Computed values

1. trimolybdenum silicide (Mo3Si) (space group Pm-3n, No. 223), chemical (antisite) disorder, S_LRO = 0.50, versus 1 for the ordered crystal and 0 for random site occupancy: r2SCAN on PBEsol geometries N(E_F) 0.59 states/(eV atom), energy per atom relative to the perfect crystal 0.248 eV/atom
2. tantalum (Ta) (space group Im-3m, No. 229), freestanding 1.17-nm-thick (110)-oriented thin film, thickness of 5 atomic planes: PBEsol + non-self-consistent spin-orbit coupling on rescaled r2SCAN geometries N(E_F) 1.35 states/(eV atom)
3. Os (space group P63/mmc), free-standing 0.86 nm thick (0001) film, 4 atomic layers: PBEsol + non-self-consistent spin-orbit coupling on rescaled r2SCAN geometries N(E_F) 0.774 states/(eV atom)
4. Rh (space group Fm-3m), free-standing 1.1 nm thick (111) film, 5 atomic layers, with 8 N atoms/nm² adsorbed in an ordered layer on the top face: PBEsol on rescaled r2SCAN geometries (remark: functionals differ widely on its moments) DOS at E_F per conductor atom 1.45 states/(eV atom)
5. tantalum nitride (TaN) (space group P-6m2, No. 187), freestanding 0.72-nm-thick (0001)-oriented thin film, 5-atomic-layer slab, Ta termination on both surfaces, ordered N overlayer adsorbed on the upper one at a coverage of 6.7 atoms/nm²: PBEsol on rescaled r2SCAN geometries DOS at E_F per conductor atom 0.476 states/(eV atom)
6. rhodium aluminide (RhAl) (space group Pm-3m, No. 221), freestanding NW (wire axis ∥ [110], D = 1.83 nm), 84-atom Al42Rh42 repeat unit: PBEsol on rescaled r2SCAN geometries N(E_F) 0.346 states/(eV atom)
7. YAl (space group Cmcm), randomly placed Y atoms on Al sites, 6.2 per 100 lattice sites, or 12% of the Al sites: LDA on PBEsol geometries (remark: even the perfect host changes shape in PBEsol, so it may not keep this structure; a cell changed shape, which a film might not allow) N(E_F) 1.1 states/(eV atom)
8. tungsten (W) (space group Im-3m, No. 229), boron atoms inserted at random interstitial positions, defect-to-lattice-site ratio 6.0:100: PBEsol N(E_F) 0.50 states/(eV atom)
9. AlIr (space group Pm-3m, No. 221), randomly distributed substitutional Al on Ir sites, concentration 12% on the iridium sublattice, 6.1 per 100 sites overall: r2SCAN on PBEsol geometries N(E_F) 0.27 states/(eV atom)
10. tungsten disilicide (WSi2) (space group I4/mmm, No. 139), freestanding NW (wire axis ∥ [100], D = 0.8 nm), 12-atom W4Si8 repeat unit: RPBE on rescaled r2SCAN geometries N(E_F) 0.698 states/(eV atom)
11. tantalum disilicide (TaSi2) (space group P6222, No. 180), vacancies created by randomly removing Si atoms, concentration 9% on the silicon sublattice, 5.8 per 100 sites overall: r2SCAN on PBEsol geometries N(E_F) 0.31 states/(eV atom)
12. molybdenum disilicide (MoSi2) (space group I4/mmm, No. 139), randomly distributed substitutional Si on Mo sites, concentration 10% on the molybdenum sublattice, 3.2 per 100 sites overall: PBEsol N(E_F) 0.24 states/(eV atom)
13. molybdenum phosphide (MoP) (space group P-6m2, No. 187), freestanding 0.84-nm-thick (10-10)-oriented thin film, 6 atomic layers thick, inequivalent surfaces, P termination on top: RPBE on rescaled r2SCAN geometries N(E_F) 0.855 states/(eV atom)
14. zirconium nitride (ZrN) (space group Fm-3m, No. 225), freestanding 0.69-nm-thick (100)-oriented thin film, thickness of 3 atomic planes: PBEsol + non-self-consistent spin-orbit coupling on rescaled r2SCAN geometries N(E_F) 0.342 states/(eV atom)
15. Au (space group Fm-3m), free-standing 0.87 nm diameter [100] nanowire, 14 atoms per repeat: PBEsol on rescaled r2SCAN geometries (remark: partly reconstructed from the ideal cut) N(E_F) 0.376 states/(eV atom)
16. aluminum (Al) (space group Fm-3m, No. 225), freestanding 1.15-nm-thick (111)-oriented thin film, thickness of 5 atomic planes: RPBE on rescaled r2SCAN geometries N(E_F) 0.442 states/(eV atom)